Q: What does r2SCAN ΔSCF on r2SCAN+rVV10 geometries give for a Si atom (in ClSi; bonded to Cl, and to 3 Si of the surface) of reacted SiCl2 (split into ClSi (on Si) and Cl (on Si)) on bare Si(100) p(2×2) surface with tilted dimers (coverage 0.85 × 10¹⁴ cm⁻²) (remark: not checked against measurements; other products may be lower)?
A: The core-level Si 2p3/2 binding-energy shift (relative to Si bonded to 2 Cl in gaseous SiCl2) is -3.67 eV, the initial-state part of the Si 2p3/2 shift (relative to Si bonded to 2 Cl in gaseous SiCl2) is -0.17 eV and the final-state (screening) part of the Si 2p3/2 shift (relative to Si bonded to 2 Cl in gaseous SiCl2) is -3.50 eV.

Q: What does r2SCAN ΔSCF on r2SCAN+rVV10 geometries give for a Si atom (in Cl2HSi; bonded to H and 2 Cl, and to 3 Cu of the surface) of reacted SiHCl3 (split into Cl2HSi (on Cu) and Cl (on Cu)) on bare Cu(111) (coverage 1.14 per nm²) (remark: not checked against measurements; other products may be lower)?
A: The core-level Si 2p3/2 binding-energy shift (relative to Si bonded to H and 3 Cl in gaseous SiHCl3, after adding the adsorbate-free surface's work function) is -3.86 eV, the initial-state part of the Si 2p3/2 shift (relative to Si bonded to H and 3 Cl in gaseous SiHCl3, after adding the adsorbate-free surface's work function) is -0.62 eV and the final-state (screening) part of the Si 2p3/2 shift (relative to Si bonded to H and 3 Cl in gaseous SiHCl3, after adding the adsorbate-free surface's work function) is -3.24 eV.

Q: What does HSE06 ΔSCF on r2SCAN+rVV10 geometries give for a Si atom (bonded to 4 Cl, and to O of the surface) of intact adsorbed SiCl4 on amorphous Al2O3 with 7.2 OH per nm² (coverage 0.90 per nm²) (remark: not checked against measurements; one small patch, and a learned potential made the glass; the surface is metastable, as it has a lower form; a bond of the surface opens)?
A: The core-level Si 2p3/2 binding-energy shift (relative to Si bonded to 4 Cl in gaseous SiCl4) is -1.52 eV.

Q: What does PBEsol ΔSCF on r2SCAN+rVV10 geometries give for a Si atom (in C2H6FSi; bonded to F and 2 C, and to Ru of the surface) of reacted SiMe3F (split into C2H6FSi (on Ru) and CH3 (on Ru)) on clean Ru(0001) (coverage 0.99 × 10¹⁴ cm⁻²) (remark: not checked against measurements; other products may be lower)?
A: The core-level Si 2p3/2 binding-energy shift (relative to Si bonded to F and 3 C in gaseous SiMe3F, after adding the adsorbate-free surface's work function) is -1.42 eV.

Task: estimate the PBEsol ΔSCF on r2SCAN+rVV10 geometries result for a Si atom (in H8NSi3; bonded to 3 H and N; Si-N 1.77 Å) of reacted trisilylamine (split into H8NSi3 (on O and Zn) and H (on Ga)) on bare amorphous InGaZnO4 (coverage 0.86 per nm²) (remark: not checked against measurements; one small patch, and a learned potential made the glass; other products may be lower).
Answer: core-level Si 2p3/2 binding-energy shift (relative to Si bonded to 3 H and N in gaseous SiH3(NSi2H6)) 0.33 eV

Task: estimate the r2SCAN ΔSCF on r2SCAN+rVV10 geometries result for a Si atom (in C2H7OSi; bonded to O and 2 C, and to O of the surface) of the adsorbed product of the step O-SiMe2(NMe2)* + H2O → O-SiMe2(OH)* + HNMe2 (earlier: SiMe2(NMe2)2 binds at O-H and loses NMe2 as HNMe2) on hydroxylated monoclinic HfO2(-111), with 2.3 terminal OH and 2.3 bridging OH per nm² (coverage 0.76 per nm²) (remark: not checked against measurements; the product may have lower forms).
Answer: core-level Si 2p3/2 binding-energy shift (relative to Si bonded to 2 N and 2 C in gaseous SiMe2(NMe2)2) 0.67 eV, initial-state part of the Si 2p3/2 shift (relative to Si bonded to 2 N and 2 C in gaseous SiMe2(NMe2)2) 1.43 eV and final-state (screening) part of the Si 2p3/2 shift (relative to Si bonded to 2 N and 2 C in gaseous SiMe2(NMe2)2) -0.76 eV

Q: What does RPBE ΔSCF on r2SCAN+rVV10 geometries give for a Si atom (in H2ISi; bonded to 2 H and I, and to Ta of the surface) of reacted SiH2I2 (split into H2ISi (on Ta) and I (on Ta)) on uncovered, distorted (100) face of TaN in its cubic phase (coverage 0.65 × 10¹⁴ cm⁻²) (remark: not checked against measurements; the thin slab distorts; the surface is metastable, as it has a lower form; the slab is probably too thin, so it may be 0.4 eV off; other products may be lower)?
A: The core-level Si 2p3/2 binding-energy shift (relative to Si bonded to 2 H and 2 I in gaseous SiH2I2, after adding the adsorbate-free surface's work function) is -4.53 eV.

Q: What does PBEsol ΔSCF on r2SCAN+rVV10 geometries give for a Si atom (bonded to 2 F, and to 2 Ni of the surface) of intact adsorbed SiF2 on clean (110)-oriented NiAl surface (coverage 1.08 × 10¹⁴ cm⁻²) (remark: not checked against measurements)?
A: The core-level Si 2p3/2 binding-energy shift (relative to Si bonded to 2 F in gaseous SiF2, after adding the adsorbate-free surface's work function) is -4.43 eV.

Task: estimate the PBEsol ΔSCF on r2SCAN+rVV10 geometries result for a Si atom (in C3H9Si; bonded to 3 C, and to O of the surface) of the adsorbed product of the step O-H* + SiMe3(NMe2) → O-SiMe3* + HNMe2 on hydroxylated MgO(111) substrate with 13.1 × 10¹⁴ bridging OH groups/cm² (coverage 1.09 × 10¹⁴ cm⁻²) (remark: not checked against measurements; the product may have lower forms).
Answer: core-level Si 2p3/2 binding-energy shift (relative to Si bonded to N and 3 C in gaseous SiMe3(NMe2)) -1.73 eV

Q: What does r2SCAN ΔSCF on r2SCAN+rVV10 geometries give for a Si atom (in C4H13N2Si; bonded to H and 2 N, and to O of the surface) of reacted SiH(NMe2)3 (split into C4H13N2Si (on O) and C2H6N (on Si)) on dried amorphous SiO2, with strained, exposed Si and 1.4 free OH per nm² (coverage 0.69 per nm²) (remark: not checked against measurements; one small patch, and a learned potential made the glass; the surface is metastable, as it has a lower form; other products may be lower)?
A: The core-level Si 2p3/2 binding-energy shift (relative to Si bonded to H and 3 N in gaseous SiH(NMe2)3) is 0.97 eV, the initial-state part of the Si 2p3/2 shift (relative to Si bonded to H and 3 N in gaseous SiH(NMe2)3) is 1.47 eV and the final-state (screening) part of the Si 2p3/2 shift (relative to Si bonded to H and 3 N in gaseous SiH(NMe2)3) is -0.50 eV.

Q: What does r2SCAN ΔSCF on r2SCAN+rVV10 geometries give for a Si atom (in Cl2Si; bonded to 2 Cl, and to Ru of the surface) of reacted SiCl4 (split into Cl2Si (on Ru) and 2 × Cl (on Al and Ru)) on clean (110)-oriented RuAl surface (coverage 1.00 × 10¹⁴ cm⁻²) (remark: not checked against measurements; other products may be lower)?
A: The core-level Si 2p3/2 binding-energy shift (relative to Si bonded to 4 Cl in gaseous SiCl4, after adding the adsorbate-free surface's work function) is -4.77 eV, the initial-state part of the Si 2p3/2 shift (relative to Si bonded to 4 Cl in gaseous SiCl4, after adding the adsorbate-free surface's work function) is -1.52 eV and the final-state (screening) part of the Si 2p3/2 shift (relative to Si bonded to 4 Cl in gaseous SiCl4, after adding the adsorbate-free surface's work function) is -3.25 eV.

Task: estimate the r2SCAN ΔSCF on r2SCAN+rVV10 geometries result for a Si atom (in Cl3Si; bonded to 3 Cl, and to Si of the surface) of reacted SiCl4 (split into Cl3Si (on Si and Ti) and Cl (on Ti)) on clean C54 TiSi₂(001) surface (coverage 0.64 × 10¹⁴ cm⁻²) (remark: not checked against measurements; the thin slab distorts; the surface is metastable, as it has a lower form; other products may be lower).
Answer: core-level Si 2p3/2 binding-energy shift (relative to Si bonded to 4 Cl in gaseous SiCl4, after adding the adsorbate-free surface's work function) -4.30 eV, initial-state part of the Si 2p3/2 shift (relative to Si bonded to 4 Cl in gaseous SiCl4, after adding the adsorbate-free surface's work function) -1.34 eV and final-state (screening) part of the Si 2p3/2 shift (relative to Si bonded to 4 Cl in gaseous SiCl4, after adding the adsorbate-free surface's work function) -2.96 eV

Task: estimate the PBEsol ΔSCF on r2SCAN+rVV10 geometries result for a Si atom (bonded to 2 C and 2 N, and to O of the surface) of intact adsorbed SiMe2(NMe2)2 on O-covered Mo(110) (0.50 ML, threefold sites, 2×1) (coverage 0.89 × 10¹⁴ cm⁻²) (remark: not checked against measurements).
Answer: core-level Si 2p3/2 binding-energy shift (relative to Si bonded to 2 N and 2 C in gaseous SiMe2(NMe2)2, after adding the adsorbate-free surface's work function) 0.47 eV

Task: estimate the PBEsol ΔSCF on r2SCAN+rVV10 geometries result for a Si atom (in C4H12NSi; bonded to N and 2 C, and to Ti of the surface) of the adsorbed product of the step SiMe2(NMe2)2 → SiMe2(NMe2)* + NMe2* on clean (100)-oriented TiN surface (coverage 0.86 × 10¹⁴ cm⁻²) (remark: not checked against measurements; the product may have lower forms; the hole is probably overscreened in this small cell).
Answer: core-level Si 2p3/2 binding-energy shift (relative to Si bonded to 2 N and 2 C in gaseous SiMe2(NMe2)2, after adding the adsorbate-free surface's work function) -2.94 eV

Task: estimate the r2SCAN ΔSCF on r2SCAN+rVV10 geometries result for a Si atom (in SiH; bonded to H, and to 3 W of the surface; one of 2 alike) of reacted Si2H6 (split into 2 × SiH3 (on W)) on clean W(110) (coverage 0.88 × 10¹⁴ cm⁻²) (remark: not checked against measurements; other products may be lower).
Answer: core-level Si 2p3/2 binding-energy shift (relative to Si bonded to 3 H and Si in gaseous Si2H6, after adding the adsorbate-free surface's work function) -1.90 eV, initial-state part of the Si 2p3/2 shift (relative to Si bonded to 3 H and Si in gaseous Si2H6, after adding the adsorbate-free surface's work function) 1.26 eV and final-state (screening) part of the Si 2p3/2 shift (relative to Si bonded to 3 H and Si in gaseous Si2H6, after adding the adsorbate-free surface's work function) -3.16 eV

Q: What does RPBE ΔSCF on r2SCAN+rVV10 geometries give for a Si atom (bonded to 4 Br) of intact adsorbed SiBr4 on clean (010) face of orthorhombic NiSi (Pnma, shortest axis b) (coverage 0.89 × 10¹⁴ cm⁻²) (remark: not checked against measurements; the thin slab distorts; the surface is metastable, as it has a lower form; at best metastable, as a reacted form is lower)?
A: The core-level Si 2p3/2 binding-energy shift (relative to Si bonded to 4 Br in gaseous SiBr4, after adding the adsorbate-free surface's work function) is -2.30 eV.

Q: What does r2SCAN ΔSCF on r2SCAN+rVV10 geometries give for a Si atom (bonded to H and 3 N) of intact adsorbed SiH(NMe2)3 on clean (101̄0)-oriented AlN surface (coverage 1.08 × 10¹⁴ cm⁻²) (remark: not checked against measurements; at best metastable, as a reacted form is lower)?
A: The core-level Si 2p3/2 binding-energy shift (relative to Si bonded to H and 3 N in gaseous SiH(NMe2)3) is 1.44 eV, the initial-state part of the Si 2p3/2 shift (relative to Si bonded to H and 3 N in gaseous SiH(NMe2)3) is 2.66 eV and the final-state (screening) part of the Si 2p3/2 shift (relative to Si bonded to H and 3 N in gaseous SiH(NMe2)3) is -1.22 eV.

Q: What does r2SCAN ΔSCF on r2SCAN+rVV10 geometries give for a Si atom (in C3H9Si; bonded to 3 C, and to O of the surface) of the adsorbed product of the step O-H* + SiMe3(NMe2) → O-SiMe3* + HNMe2 on hydroxylated monoclinic ZrO2(-111), with 4.5 bridging OH per nm² (coverage 0.75 per nm²) (remark: not checked against measurements; the product may have lower forms)?
A: The core-level Si 2p3/2 binding-energy shift (relative to Si bonded to N and 3 C in gaseous SiMe3(NMe2)) is -0.40 eV, the initial-state part of the Si 2p3/2 shift (relative to Si bonded to N and 3 C in gaseous SiMe3(NMe2)) is 0.58 eV and the final-state (screening) part of the Si 2p3/2 shift (relative to Si bonded to N and 3 C in gaseous SiMe3(NMe2)) is -0.98 eV.

Q: What does HSE06 ΔSCF on r2SCAN+rVV10 geometries give for a Si atom (bonded to 3 Cl and Si) of intact adsorbed Si2Cl6 on a-Si₃N₄ surface at coverages of 4.3 nm⁻² for NH₂ and 4.3 nm⁻² for NH (coverage 0.86 × 10¹⁴ cm⁻²) (remark: not checked against measurements; one small patch, and a learned potential made the glass; the surface is metastable, as it has a lower form)?
A: The core-level Si 2p3/2 binding-energy shift (relative to Si bonded to 3 Cl and Si in gaseous Si2Cl6) is -2.53 eV.

Task: estimate the r2SCAN ΔSCF on r2SCAN+rVV10 geometries result for a Si atom (bonded to N and 3 C) of intact adsorbed SiMe3(NMe2) on clean (110)-oriented GaAs surface (coverage 0.74 × 10¹⁴ cm⁻²) (remark: not checked against measurements).
Answer: core-level Si 2p3/2 binding-energy shift (relative to Si bonded to N and 3 C in gaseous SiMe3(NMe2)) 0.41 eV, initial-state part of the Si 2p3/2 shift (relative to Si bonded to N and 3 C in gaseous SiMe3(NMe2)) 1.72 eV and final-state (screening) part of the Si 2p3/2 shift (relative to Si bonded to N and 3 C in gaseous SiMe3(NMe2)) -1.31 eV

Task: estimate the PBEsol ΔSCF on r2SCAN+rVV10 geometries result for a Si atom (in C8H21N2Si; bonded to H and 2 N, and to Co of the surface) of reacted SiH2(NHtBu)2 (split into C8H21N2Si (on Co and Si) and H (on Co and Si)) on bare CoSi2(111), ending in a Si-Co-Si trilayer (coverage 0.91 per nm²) (remark: not checked against measurements; other products may be lower).
Answer: core-level Si 2p3/2 binding-energy shift (relative to Si bonded to 2 H and 2 N in gaseous SiH2(NHtBu)2, after adding the adsorbate-free surface's work function) -0.67 eV

Q: What does r2SCAN ΔSCF on r2SCAN+rVV10 geometries give for a Si atom (in SiH; bonded to H, and to 3 Rh of the surface) of reacted SiH3 (split into SiH (on Rh) and 2 × H (on Rh)) on clean Rh(111) (coverage 1.01 × 10¹⁴ cm⁻²) (remark: not checked against measurements; other products may be lower)?
A: The core-level Si 2p3/2 binding-energy shift (relative to Si bonded to 4 H in gaseous SiH4, after adding the adsorbate-free surface's work function) is -2.92 eV, the initial-state part of the Si 2p3/2 shift (relative to Si bonded to 4 H in gaseous SiH4, after adding the adsorbate-free surface's work function) is 1.14 eV and the final-state (screening) part of the Si 2p3/2 shift (relative to Si bonded to 4 H in gaseous SiH4, after adding the adsorbate-free surface's work function) is -4.06 eV.

Task: estimate the PBEsol ΔSCF on r2SCAN+rVV10 geometries result for a Si atom (bonded to O and 3 Ir of the surface) of reacted SiH3 (split into Si (on Ir and O), OH (with O from the slab, with no bond to the surface) and 2 × H (on Ir)) on Ir(111) with a quarter monolayer of O adsorbed at fcc hollows in a (2×2) pattern (coverage 0.98 × 10¹⁴ cm⁻²) (remark: not checked against measurements; other products may be lower).
Answer: core-level Si 2p3/2 binding-energy shift (relative to Si bonded to 4 H in gaseous SiH4, after adding the adsorbate-free surface's work function) -0.90 eV